DFT results

crystal  space group  system  theory  remark  result
F on O's site in amorphous InGaZnO4 of low density (4.75 g/cm³)  -  at an O site originally bonded to Ga at 1.82 Å, In at 2.07 Å, In at 2.17 Å  r2SCAN  a learned potential made the glass; not checked against measurements; one site in one model; in a larger cell the conduction band may take its electrons  transition level below conduction band (+1/-1) -0.19 eV
elementary step Ir(CH₂CHCH₂)₂* + H* → Ir(CH₂CHCH₂)* + CH₃CHCH₂* on Ir(111)  -  -  RPBE//rev-vdW-DF2  the barrier may be far too high, as the path may not begin at the reactant's lowest pose  activation barrier from the separately adsorbed reactants 1.06 eV
hydroxylated α-Al₂O₃(0001) surface with 15.3 bridging OH groups per nm²  -  C atom (in C8H11O2Si; bonded to 2 C and Si) of the adsorbed product of the step O-H* + SiPh(OMe)3 → O-SiPh(OMe)2* + MeOH, surface concentration Γ = 0.73 nm⁻²  HSE06 ΔSCF on r2SCAN+rVV10 geometries  not checked against measurements; the product may have lower forms  core-level C 1s binding-energy shift (relative to C bonded to 2 C and Si in gaseous SiPh(OMe)3) -0.81 eV
monoclinic HfO₂  -  Mn_Hf, chemical potentials referenced to the elemental phases  r2SCAN with HSE06 band edges  not checked against measurements  formation energy with Fermi level in mid gap 6.07 eV; most stable charge with Fermi level in mid gap -1 e
clean CoSi₂(111) surface with Si–Co–Si trilayer termination  -  O atom (bonded to H and Si, and to Si of the surface) of intact adsorbed SiMe3(OH), surface concentration Γ = 0.91 nm⁻²  PBEsol ΔSCF on r2SCAN+rVV10 geometries  not checked against measurements  core-level O 1s binding-energy shift (relative to O bonded to H and Si in gaseous SiMe3(OH), after adding the adsorbate-free surface's work function) 0.31 eV
solid Ti(C₁₂H₂₃P)₂Cl₄ (SMILES of C₁₂H₂₃P: C₁CCC(PC₂CCCCC₂)CC₁)  -  molecular solid, space group: P21/c, formula units per primitive cell: 2  r2SCAN+rVV10//rev-vdW-DF2  the same calculation in rev-vdW-DF2 missed its lab check on differences between like compounds  static sublimation energy (no vibrations) 210.9 kJ/mol; sublimation enthalpy at 298 K (estimated as the static energy minus 2RT) 206.0 kJ/mol
4H-SiC  No. 186  Oᵢ-Oᵢ pair, ground-state configuration in each charge state  r2SCAN  not checked against measurements  lowest principal value of the elastic dipole (positive if it expands the crystal) (charge -2, Fermi level at the valence band top) 15.6 eV; middle principal value of the elastic dipole (positive if it expands the crystal) (charge -2, Fermi level at the valence band top) 17.9 eV; highest principal value of the elastic dipole (positive if it expands the crystal) (charge -2, Fermi level at the valence band top) 41.4 eV
the gas-phase reaction GaCl2(SMe) → GaCl2 + SMe  -  -  a collision-limit estimate on PBE0-D3(BJ)  not checked against measurements  log10 of an upper bound on the high-pressure rate constant in s⁻¹ (200 °C) -15.7; log10 of an upper bound on the high-pressure rate constant in s⁻¹ (300 °C) -9.7; log10 of an upper bound on the high-pressure rate constant in s⁻¹ (400 °C) -5.5
reaction NiCp2(g) + 4 SiH2I2(g) → NiSi2(s) + 2 CpH(g) + 2 SiI4(g) + 3 H2(g)  -  -  optB88-vdW//rev-vdW-DF2  this method missed its lab check, putting depositions too far uphill  electronic reaction energy -2.05 eV; reaction free energy with each gas at 1 bar (200 °C) -2.74 eV; reaction free energy with each gas at 1 bar (300 °C) -2.89 eV; reaction free energy with each gas at 1 bar (400 °C) -3.04 eV
Cu at the Σ3 (112)[11̄0] symmetric tilt grain boundary (coherent twin) in bcc Mo  -  sitting substitutionally on Mo positions, solute excess counted as 1.37 solute atoms per nm²  PBEsol + Landauer transport  the same calculation in r2SCAN missed its lab check on pure metals' clean boundaries; may not be converged  specific resistance added to the clean boundary's 0.047 fΩ m²; specific resistance 0.695 fΩ m²; mean electron reflection probability 46.3 %; Landauer conductance per area 0.6660 ×10¹⁵ S/m²
a-Si₃N₄ with an areal density of 4.3 per nm² for NH₂ and 4.3 per nm² for NH  -  reaction BuNH2 → C4H10N* + H* (by N-H scission, opening one of the surface's Si-N bonds; BuNH2 = butylamine), A = 1.16 nm² per cell  ωB97M-V//r2SCAN+rVV10  not checked against measurements; its edge-sharing tetrahedra may be unusually reactive; one patch of a glass that a learned potential made; the slab has a lower form  reaction energy (from the separated reactants to the adsorbed products) -0.68 eV
amorphous In-Ga-Zn oxide (In:Ga:Zn = 3:2:1)  -  O atom (neighbours Ga at 1.95 Å (which has 4 O), Ga at 1.98 Å (4 O), Zn at 2.00 Å (4 O), In at 2.06 Å (4 O); 2.88 Å from the defect) at an O vacancy holding one H (charge +1; as H on metal; the missing O was bonded to 2 In, 1 Ga and 1 Zn; nearest metals Ga at 1.9 Å, Zn at 2.5 Å, In at 2.7 Å, In at 3.1 Å and In at 3.6 Å)  r2SCAN ΔSCF  not checked against measurements; a learned potential made the glass; without the cell's charged background, about 0.2 eV higher per unit of positive charge  core-level O 1s binding-energy shift (relative to its element's mean in the defect-free film) 1.57 eV
HfBr₄/α-MoO₃(010) (clean surface)  -  undissociated, 0.77 molecules/nm²  RPBE-D3//r2SCAN+rVV10  not checked against measurements  adsorption energy (negative if bound) -0.40 eV
Ru(0001) with an adatom  -  reaction Ru(acac)* + Hacac(g) → Ru(acac)2* + 0.5 H2(g) at the added Ru atom (originally bonded to 3 Ru), 1.57 nm² cell  r2SCAN+rVV10  not checked against measurements; its electronic state is in doubt  reaction energy of the ligand's uptake -2.16 eV
C-type Y₂O₃  -  V_O, spin magnetic moments of 0 and 1 μB in charge states 0 and -1, respectively  HSE06  -  transition level above valence band (0/-1) 5.39 eV; transition level below conduction band (0/-1) 0.27 eV
amorphous SiO₂ with 4.1 × 10¹⁴ F atoms/cm²  -  etch step (*O)SiF3 + HF(g) + NH3(g) → *OH + NH3(g) + SiF4(g) (HF breaking the last Si-O back bond, with NH3 as the proton's relay; once the site has reacted with 1 HF), Si center with bond distances of 1.56, 1.57 and 1.57 Å to F and 1.61 Å to O before reaction, 1.61 Å bond cleaved, 1.45 nm² simulation cell  r2SCAN+rVV10  a lower adsorbed state, with the proton already passed, may exist; one patch of a glass that a learned potential made; one site of one small amorphous model; the surface is metastable, as it has a lower form  zero-point correction to the co-adsorption energy of both molecules before reaction 0.16 eV
RuH(PF₃)₄* on Al-terminated RuAl(100)  -  -  RPBE//rev-vdW-DF2  the same calculation in rev-vdW-DF2 missed its lab check; some starts fell apart, so it may be short-lived  formation energy (against Ru(s), HF(g), PH3(g) and H2(g)) -6.12 eV
gas-phase dissociation GeH2(OMe) → GeH(OMe) + H  -  -  r2SCAN-D4//ωB97X-D3(BJ)  not checked against measurements  bond dissociation energy at 0 K 1.89 eV
diamond cubic Si  No. 227  Bᵢ  G₀W₀@r2SCAN + r2SCAN relaxation energies  a lower state may be missing; the guest may have taken a host atom's site; not converged with the cell's size; not checked against measurements  transition level above valence band (+1/-1) 1.06 eV
polar orthorhombic (Pca21) ZrO2 with Sn on 12.5% of the cation sites  -  stress-free, one quasi-random Zr28Sn4O64 cell  r2SCAN+rVV10  not checked against measurements  Hill bulk modulus 164 GPa; Hill shear modulus 101 GPa
2H-MoS₂  -  As_Mo  r2SCAN+rVV10 with HSE06 band edges  a charge may not be stable; this method missed its lab check  transition level above valence band (-1/-2) 1.39 eV; transition level below conduction band (-1/-2) 0.09 eV
Cu  No. 225  Si impurity on the (111) surface, stepped (557) surface, unreconstructed, close-packed {100}-faceted steps, 12.4 Å terraces, atomic Si adsorbed at hcp terrace sites 7.6 Å apart parallel to the step  PBEsol  converged only to about 0.04 eV  change in the work function from the clean surface's 0.02 eV
AlBrI₃ on the Al/Sc-terminated (111) surface of Al₃Sc  -  -  RPBE//rev-vdW-DF2  the same calculation in rev-vdW-DF2 missed its lab check; some starts fell apart, so it may be short-lived  formation energy (against Al(s), HBr(g), HI(g) and H2(g)) -4.71 eV
isolated Hf⁰–Re⁰ atom pair  -  spin-polarized (unrestricted), lowest state found  scalar-relativistic r2SCAN  -  net number of unpaired spins (0.6 Å apart) 1; net number of unpaired spins (0.7 Å apart) 1; net number of unpaired spins (0.8 Å apart) 1; net number of unpaired spins (0.9 Å apart) 1; net number of unpaired spins (1 Å apart) 1; net number of unpaired spins (1.1 Å apart) 1